We ran SevenNet-0 (machine-learned potential) on NbMoRuPt (Ama2, No. 40) and found that its E_f is -0.32 eV/atom.

We ran DFT-LDA on ZnAl3 (P-6m2, No. 187) and found that its E_f is 0.05 eV/atom.

We ran GGA-PBEsol on KLiO (Cmce) and found that its E_f is -1.45 eV/atom.

We ran MS0 on CaTiF6 (Fm-3m, No. 225) and found that its E_f is -3.72 eV/atom.

We ran r2SCAN meta-GGA on CuZr2Sb3 (P-4m2, No. 115) and found that its E_f is -0.53 eV/atom.

When BaSrPdAg (F-43m) is calculated with HSE06 hybrid DFT, the E_f is -0.40 eV/atom.

We ran RPA@r2SCAN on MgZrIrIn (F-43m, No. 216) and found that its E_f is -0.54 eV/atom.

We ran GGA-PBEsol on TaRuAl (I4mm, No. 107) and found that its E_f is -0.44 eV/atom.

When YAgO (P4/nmm, No. 129) is calculated with SevenNet-l3i5 (machine-learned potential), the E_f is -1.94 eV/atom.

We ran MACE-MPA-0+D3(BJ) (machine-learned potential) on In2LuAlSe2S4 (P1) and found that its E_f is -1.05 eV/atom.

We ran DFT-LDA on chalcopyrite MgSiP2 and found that its E_f is -0.43 eV/atom.

We ran GGA-PBEsol on ordered BaTe0.25Se0.75 (R-3m, No. 166) and found that its E_f is -2.00 eV/atom.